Simulation summary

formula; symmetry; system; experiment; theory; remark; result
Ba2GeF8; C2/m; -; -; hybrid DFT (HSE06); -; theoretical band gap 7.44 eV
Sc3ZnO; Cmcm; -; -; DFT (PBEsol); without LO-TO splitting; top optical phonon 409 cm-1
BaRhCoSn2; P4/nmm; -; -; SevenNet-l3i5 (machine-learned potential); -; volume 22.8 Å³/atom
LaPdCuLi; R3m; +2.4% [11-20]/[1-100] shear strain; -; hybrid DFT (HSE06); -; theoretical band gap 0.00 eV
V2W2S7Te; P3m1; -; -; rev-vdW-DF2; -; net moment 0.13 μB/atom
C14H14B2N2O12Pt; P-1; under 4.5 GPa; -; DSH; -; theoretical band gap 4.58 eV
Ta3Nb4Co6; R-3m; +1.5% biaxial strain parallel to (0001); -; OFR2; -; density of states within about 0.4 eV of the Fermi level 1.037 states/eV per atom
Zr3TiC2Sn2; P3m1; -; -; PET-MAD-S 1.6 (machine-learned potential); -; "shear modulus (Hill average) 80.37 GPa; Young's modulus (Hill average) 194.7 GPa; elastic constant C11 215.5 GPa; elastic constant C12 55.27 GPa; elastic constant C13 66.08 GPa; elastic constant C33 206.2 GPa"
cubic perovskite SrNbO3; Pm-3m; -1% biaxial strain in the (001) plane; -; MACE-MPA-0 (machine-learned potential); -; "energy relative to the unstrained cell 3.318 meV/atom; mean in-plane stress, positive in tension -4.027 GPa"
HgTl2PbBr4; C2/m; -; -; WC; -; mean electron mass 0.31 m_e
SnS; I4/mmm; -; SnS (Pnma): formation enthalpy = -100 kJ/mol (298 K); DFT (r2SCAN); -; energy of formation -0.44 eV/atom
CaTiIrAl; F-43m; -; -; RPA@r2SCAN; -; energy of formation -0.39 eV/atom
Ti4S2Se5Te; P3m1; -; -; PBEsol+DMFT; -; "largest lasting moment of a d shell in the paramagnet 0.087 μB; largest instantaneous moment of a d shell 1.531 μB; mass enhancement of the quasiparticles 1.120"
Pd3Ni7; C2/m; -; -; hybrid DFT (HSE06); -; "density of states within about 0.2 eV of the Fermi level 0.268 states/eV per atom; spin polarisation near the Fermi level -27.30 %; largest spin moment on one atom 1.016 μB"
TaHgCu; P4/nmm; -; -; DFT (r2SCAN); -; volume 17.3 Å³/atom
Sc2TeSe; P4/mmm; -; -; hybrid DFT (HSE06); -; volume 22.8 Å³/atom
RbBiS2; R3m; -; -; PET-OMat-S (machine-learned potential); -; "elastic constant C44 17.45 GPa; Poisson's ratio (Hill average) 0.272; longitudinal speed of sound in a polycrystal 3.510 km/s; transverse speed of sound in a polycrystal 1.966 km/s; elastic Debye temperature 210.7 K"
MgSc2Se2Te2; C2; at the lattice parameters of MgAl2Se2Te2; -; HSE03; -; theoretical band gap 1.79 eV
Heusler Co2MnGa; -; [110] axis strained uniaxially by -1.6%; -; DFT (PBEsol); -; "density 9.065 g/cm³; mean distance to the nearest neighbour 2.425 Å; shortest distance from Ga to its first shell of neighbours 2.425 Å; longest distance from Ga to its first shell of neighbours 2.444 Å; mean transverse strain 0.525 %"
Sr2Cu2SiGe3; Amm2; -; -; LDA+SOC; -; density of states within about 0.2 eV of the Fermi level 0.348 states/eV per atom
Au2Ag2In; C2/c; -; -; TASK; -; density of states within about 0.2 eV of the Fermi level 0.287 states/eV per atom
LaYScAlO6; R3; +1.6% biaxial strain parallel to (0001); -; DFT (PBEsol); without LO-TO splitting; top optical phonon 683 cm-1
In2IBr; C2/m; -; -; PET-OMAD-S+D3(BJ) (machine-learned potential); without LO-TO splitting; top optical phonon 208 cm-1
ZrTiMn2Cu8Ga4; I4/mmm; -; -; PET-OMat-S (machine-learned potential); -; "shear modulus (Hill average) 37.04 GPa; Young's modulus (Hill average) 100.9 GPa; elastic constant C11 139.8 GPa; elastic constant C12 114.3 GPa; elastic constant C13 113.8 GPa; elastic constant C33 133.9 GPa"